- Nb12MoAl3 (Pmmm), neutral Nb vacancy (V_{Nb}) (site 1 of 5), simulation box of 32 atoms: HISS density of states within about 0.4 eV of the Fermi level 0.766 states/eV per atom
- Y4CoGa3 (Pmm2), neutral Co on the Ga site (Co_{Ga}) (site 2 of 3), simulation box of 32 atoms: r²SCAN density of states within about 0.4 eV of the Fermi level 0.929 states/eV per atom
- NiAu2In (P4/mmm), neutral Ni vacancy, 32-atom cell: HSE density of states within about 0.4 eV of the Fermi level 0.335 states/eV per atom
- LaTiGe3 (P6_3/mmc), Y at the La position (Y_{La}), on 1 of 6 sublattice sites: HSE density of states within about 0.4 eV of the Fermi level 0.222 states/eV per atom
- Hf2ZrN (Cmmm), O at the N position (O_{N}), on 1 of 9 sublattice sites: HSE density of states within about 0.4 eV of the Fermi level 0.335 states/eV per atom
- Ag6BiAsO8 (R3): r2SCAN+D4 density of states within about 0.4 eV of the Fermi level 0.416 states/eV per atom
- HfZrCN (P3m1), neutral Hf on the Zr site (Hf_{Zr}) (site 2 of 3), simulation box of 36 atoms: HSE density of states within about 0.4 eV of the Fermi level 0.187 states/eV per atom
- Ca2Pt3AgGe4 (P-4m2), neutral Pt vacancy (V_{Pt}) (4-fold site), simulation box of 30 atoms: HSE density of states within about 0.4 eV of the Fermi level 0.363 states/eV per atom